DFT results

When wurtzite GaN co-doped with Zn (16.7% of cation sites) and Zr (16.7% of cation sites) (stress-free, one quasi-random Ga32Zn8Zr8N48 cell, lowest unconstrained path found for polarization reversal in 48 formula units) is calculated with LDA (remark: not checked against measurements), the switching barrier is 87.3 meV per formula unit.
We ran ωB97M-V//ωB97X-D3(BJ) on the gas-phase dissociative ionization e⁻ + SnCl3(NMe2) → SnCl2(NMe2)⁺ + Cl + 2 e⁻ (remark: not checked against measurements) and found that its thermochemical threshold energy at 0 K is 11.28 eV.
When polar orthorhombic (Pca21) HfO2 with La on 12.5% of the cation sites, Ti on 6.25% of the cation sites and compensating vacancies on 3.12% of the O sites (stress-free, one quasi-random Hf26La4Ti2O62 cell, uniform polarization reversal with oxygen crossing the cation planes, through Pbcm) is calculated with r2SCAN+rVV10 (remark: the polar phase is strongly distorted; includes an atom's hop to another site), the volume per cation site (at the transition state) is 33.34 Å³ and the calculated band gap (at the transition state) is 2.87 eV.
When the reaction NH2* + H* → NH3(g) (recombinative desorption) at two neighbouring top atoms (Ga-NH2 and Ga-H) on otherwise H-covered GaN(0001) surface at +3.0% biaxial in-plane strain (H on three top atoms in four, 1.11 nm² cell) is calculated with r2SCAN+rVV10 (remark: this method missed its lab check on barriers), the activation barrier is 1.29 eV, the reverse barrier (from the adsorbed products) is 0.55 eV and the overall barrier (largest rise from any state to a later one, desorption included) is 2.59 eV.
We ran r2SCAN on HSE06 geometries on the point defect Fe_Si in α-quartz silicon(IV) oxide (charge -1, spin 5/2, about C2 symmetry, nucleus: Si with 4 O at 1.58 to 1.63 Å, 3.14 Å from the atom with the most spin, mean of 2 alike) (remark: the isotropic part lacks core polarization) and found that its isotropic ²⁹Si hyperfine coupling a is -6.07 MHz and its axial ²⁹Si hyperfine coupling b (A∥ = a + 2b) is -0.74 MHz.
When an O vacancy near the interface of amorphous SiO2 on amorphous InGaZnO4 (model 2) (1.8 Å into the amorphous SiO2 from interface 1, total charge 0, reaction: Si-Si + H2O → Si-OH + H-Si) is calculated with r2SCAN + harmonic transition-state theory (remark: one path at one site in one model; the bonds that change differ from those named; may include a change elsewhere in the stack; more than one step, with one saddle converged; only H's modes are counted, with one too many at the saddle; no tunnelling; not checked against measurements), the kinetic isotope effect on the forward rate, hydrogen over deuterium (at 125 °C) is 1.4, the kinetic isotope effect on the forward rate, hydrogen over deuterium (at 400 °C) is 1.2, the kinetic isotope effect on the reverse rate, hydrogen over deuterium (at 125 °C) is 0.8 and the kinetic isotope effect on the reverse rate, hydrogen over deuterium (at 400 °C) is 0.9.
We ran r2SCAN on HSE06 geometries on the V_N–Hᵢ center in w-aluminium nitride (charge +1, spin 1/2, about C1 symmetry, nucleus: Al with 1 H at 1.76 Å and 3 N at 1.84 to 1.88 Å, 3.37 Å from the atom with the most spin) (remark: this charge is never the stable one) and found that its quadrupole coupling eQVzz/h of ²⁷Al is 16.1 MHz and its net spin on the atom (in its Voronoi cell) is 0.011 electrons.
When an isolated system of one neutral argon atom and one neutral rhodium atom (lowest electronic state found, classical scattering by the repulsive part of the potential, by centre-of-mass energy) is calculated with scalar-relativistic Hartree-Fock (remark: not checked against measurements), the momentum-transfer cross section (at 100 eV) is 3.95 Å², the momentum-transfer cross section (at 300 eV) is 2.40 Å², the momentum-transfer cross section (at 1000 eV) is 1.29 Å² and the momentum-transfer cross section (at 3000 eV) is 0.630 Å².
When the point defect Irᵢ in monoclinic hafnium dioxide [P2₁/c, no. 14] (net spin 0 μB at charge +3 and 1 μB at charge +2) is calculated with HISS (remark: a lower electronic state was found; an unsure charge correction; such values missed their lab check), the vertical emission energy if radiative (electron capture at charge +3) is 1.34 eV and the vertical photoionization energy (electron release from charge +2) is 6.21 eV.
When a Zr atom (bonded to 4 N, and to 3 Co of the surface) of intact adsorbed Zr(NEtMe)4 on uncovered (111) face of CoSi₂ with a terminal silicon–cobalt–silicon trilayer (coverage 0.91 per nm²) is calculated with PBEsol ΔSCF on r2SCAN+rVV10 geometries (remark: not checked against measurements; less sure for a transition metal in a compound), the core-level Zr 3d5/2 binding-energy shift (relative to Zr bonded to 4 N in gaseous Zr(NEtMe)4, after adding the adsorbate-free surface's work function) is 0.64 eV.
When the reaction Mo(NO)* → Mo* + NO* on Mo(110) is calculated with harmonic transition-state theory on RPBE//rev-vdW-DF2 (remark: a ligand is bound by another atom than usual), the log10 of the forward rate constant in s⁻¹ (200 °C) is 7.7, the log10 of the forward rate constant in s⁻¹ (300 °C) is 8.6 and the log10 of the forward rate constant in s⁻¹ (400 °C) is 9.3.
When the model's 39 O atoms bonded to three Hf in the orthorhombic HfO2 in a stack of amorphous Al₂O₃ with an orthorhombic HfO₂(100) overlayer is calculated with PBEsol on HSE06 geometries (remark: atoms' shifts narrowly missed their lab check; one small model of the interface), the mean initial-state O 1s binding-energy shift (relative to the mean line inside the orthorhombic HfO2) is -0.16 eV, the lowest initial-state O 1s binding-energy shift (relative to the mean line inside the orthorhombic HfO2) is -0.43 eV and the highest initial-state O 1s binding-energy shift (relative to the mean line inside the orthorhombic HfO2) is 0.11 eV.
We ran HSE06 ΔSCF on r2SCAN geometries on an O atom (neighbours Ga at 1.89 Å (which has 4 O), Zn at 1.96 Å (5 O), In at 2.14 Å (4 O), Zn at 2.16 Å (5 O); 2.71 Å from the defect) at interstitial H (charge -1; as H on metal; nearest metals Zn at 1.8 Å, In at 2.0 Å, Ga at 2.8 Å, Ga at 3.1 Å and In at 3.2 Å) in a-InGaZnO₄ (remark: not checked against measurements; a learned potential made the glass; usually not the lowest form at this charge; without the cell's charged background, about 0.2 eV higher per unit of positive charge) and found that its core-level O 1s binding-energy shift (relative to its element's mean in the defect-free film) is 0.03 eV.
We ran one-shot HSE06 on r2SCAN+rVV10 orbitals and geometries on a slab model of the orthorhombic Pbcn Hf₀.₅Zr₀.₅O₂ (001) surface (free-standing, 6 cation layers) (indexed on a 5.0 × 5.7 × 5.2 Å cell, Hf and Zr in alternate planes, with 1 H2O taken up on each face per 28 Å² cell) (remark: not checked against measurements; sensitive to the arrangement of H) and found that its change in ionisation energy from the bare film (from the bulk band edge, mean of both faces) is -0.88 eV.
We ran RPBE on a single Mo adatom on Cu(100) with Pd in a quarter of its top layer (remark: the same calculation in r2SCAN+rVV10 missed its lab check on metal adatoms; the added element's arrangement is assumed) and found that its adsorption energy from the free atom (negative if bound) is -2.263 eV.
We ran B2GP-PLYP-D3(BJ)//ωB97X-D3(BJ) on gaseous SiEt(NMe2)3 (name: tris(dimethylamino)(ethyl)silane) (remark: not checked against measurements) and found that its vertical ionization energy is 7.44 eV and its adiabatic ionization energy is 7.11 eV.